First-principles data

formula & system & functional & remark & equilibrium trap charge state with EF at Ev of Si [e] & most stable charge state for a Fermi level at the Si conduction-band edge [e] \\
\hline
O vacancy with added H near the interface of SiO2 on Si(001) (model 2) & 0.8 Å from interface 1 on the Si side & DFT (r2SCAN) & one site in one model; shallow levels aren't counted; the passivant doesn't stay bonded at the defect; includes a wider rearrangement of the stack & 1 & -1 \\